PBEsol gives SiO2 (space group I-4) a lowest optical phonon at the zone centre (negative if imaginary) of 12.17 cm⁻¹.
r2SCAN predicts that triclinic Cu2InScSe3S (space group P1) (in the unit cell of Cu2InAlSe3S) has a lowest optical phonon at the zone centre (negative if imaginary) of 46.33 cm⁻¹.
PBEsol predicts that AcInSe2 (space group P21/m) has a lowest optical phonon at the zone centre (negative if imaginary) of 47.82 cm⁻¹, a mean electronic relative permittivity of 11.73 and a long-wavelength refractive index (mean over directions) of 3.424.
r2SCAN gives K2PbBr4 (space group C2/m) a lowest optical phonon at the zone centre (negative if imaginary) of 41.72 cm⁻¹.
PBEsol gives cubic PdCu7 (space group Fm-3m) a lowest optical phonon at the zone centre (negative if imaginary) of 106.3 cm⁻¹, an electron-phonon coupling constant λ of 0.095 and an electrons' mean free path at 300 K of 43.51 nm.
HSE06 gives RbLi2YCl6 (space group R-3) (+1.8% shear strain between [0001] and [1-100]) a lowest optical phonon at the zone centre (negative if imaginary) of 43.48 cm⁻¹.
PET-OMat-S (machine-learned potential) gives tetragonal ordered Fe3Sn0.5Ge0.5 (space group P4/mmm) a lowest optical phonon at the zone centre (negative if imaginary) of 114.4 cm⁻¹.
PBEsol predicts that tetragonal Ni3Ge (space group I4/mmm) has a lowest optical phonon at the zone centre (negative if imaginary) of 188.1 cm⁻¹.
SevenNet-l3i5 (machine-learned potential) predicts that rhombohedral ordered SnS0.2Se0.6Te0.2 (space group R3m) (uniaxial [0001] strain of -0.75%) has a lowest optical phonon at the zone centre (negative if imaginary) of 28.17 cm⁻¹.
PBEsol predicts that orthorhombic MgSe2 (space group Pnnm) (in the unit cell of MgTe2) has a lowest optical phonon at the zone centre (negative if imaginary) of 52.89 cm⁻¹.
PBEsol gives cubic MgLiCuZn (space group F-43m) a lowest optical phonon at the zone centre (negative if imaginary) of 96.68 cm⁻¹.
r2SCAN predicts that YVO4 (space group I41/amd) (-4.5% biaxial strain in the (001) plane, other dimensions held) has a lowest optical phonon at the zone centre (negative if imaginary) of -107.3 cm⁻¹, a mean electronic relative permittivity of 4.128, a long-wavelength refractive index (mean over directions) of 2.032 and a birefringence (extraordinary less ordinary index) of 0.179. Experiment gives unstrained YVO4 (I41/amd) a size of the birefringence of 0.2268 (single crystal, at 589 nm, positive uniaxial). Experiment gives unstrained YVO4 (zircon type, I41/amd) a refractive index of 1.98 (at 589 nm, synthetic).